DFT results

| crystal | space group | theory | result |
|---|---|---|---|
| triclinic Ga7C | P-1, triclinic | r2SCAN meta-GGA | density 5.52 g/cm³; energy above competing phases 38 meV/atom; cohesive energy 3.40 eV/atom; states at Fermi level 0.15 per eV per atom |
| orthorhombic ErZrSbO5 | Pca21, orthorhombic | r2SCAN+rVV10 | density 6.15 g/cm³; energy above competing phases 117 meV/atom |
| monoclinic Pb3S | C2/m, monoclinic | r2SCAN+rVV10 | density 9.51 g/cm³; energy above competing phases 31 meV/atom; cohesive energy 3.40 eV/atom; states at Fermi level 0.26 per eV per atom |
| monoclinic ZnInGeN3 | Cc, monoclinic | r2SCAN meta-GGA | density 6.45 g/cm³; energy above competing phases 26 meV/atom; cohesive energy 3.92 eV/atom |
| K10MgSc8GeS20 | P2 | HSE06 hybrid DFT | density 2.71 g/cm³; energy above competing phases 47 meV/atom |
| monoclinic Zn3HfS5 | Pm, monoclinic | r2SCAN+rVV10 | density 4.81 g/cm³; energy above competing phases 26 meV/atom; cohesive energy 4.24 eV/atom |
| orthorhombic Zr3Cu5 | Fmm2, orthorhombic | r2SCAN meta-GGA | density 7.70 g/cm³; energy above competing phases 75 meV/atom; cohesive energy 4.67 eV/atom; states at Fermi level 0.65 per eV per atom |
| orthorhombic RbMgNbO4 | Pna21, orthorhombic | r2SCAN meta-GGA | density 3.39 g/cm³; energy above competing phases 63 meV/atom; cohesive energy 5.62 eV/atom |